cubic Ti3InH [Pm-3m, no. 221] was studied in DFT-r2SCAN, where its density equals 5.97 g/cm³, its energy above competing phases equals -15 meV/atom, its cohesive energy equals 4.08 eV/atom and its states at Fermi level equals 0.81 per eV per atom.

trigonal CaTe3 [P-3m1, no. 164] was studied in r2SCAN+rVV10, where its density equals 5.47 g/cm³ and its cohesive energy equals 3.29 eV/atom.